DFT results

PBEsol on HSE06 geometries run on monoclinic zirconia, interstitial C (C(i)), charge +1, spin 1/2, about C1 symmetry, nucleus: Zr with 7 O at 2.07 to 2.37 Å and 1 C at 2.34 Å, 2.34 Å from the atom with the most spin (remark: this charge is never the stable one) finished: quadrupole coupling eQVzz/h of ⁹¹Zr = 17.7 MHz, net spin on the atom (in its Voronoi cell) = -0.001 electrons
DD-PBE0 on HSE06 geometries run on ordered Hf0.5Zr0.5O2 (space group Pc, no. 7), Cu incorporated on the Hf sublattice (CuHf), polar orthorhombic phase, Hf and Zr in alternate (001) planes, charge +2, spin 3/2, about C1 symmetry, nucleus: Zr with 7 O at 2.02 to 2.27 Å, 4.8 Å from the atom with the most spin (remark: not checked against measurements; a lower, rearranged state exists) finished: quadrupole coupling eQVzz/h of ⁹¹Zr = -36.8 MHz
r²SCAN on HSE06 geometries run on zirconium silicate (space group I41/amd, no. 141), vacancy on the Zr sublattice (VZr), charge +1, spin 1/2, about C1 symmetry, nucleus: Zr with 8 O at 2.00 to 2.38 Å, 2.38 Å from the atom with the most spin (remark: the state is in doubt; the sign means little, as η is near 1) finished: quadrupole coupling eQVzz/h of ⁹¹Zr = -41.0 MHz
r²SCAN on HSE06 geometries run on silicon, interstitial Zr (Zr(i)), charge +2, spin 1, about C3v symmetry, nucleus: Zr with 10 Si at 2.52 to 2.85 Å, part of the defect and with the most spin (remark: not checked against measurements) finished: quadrupole coupling eQVzz/h of ⁹¹Zr = -8.27 MHz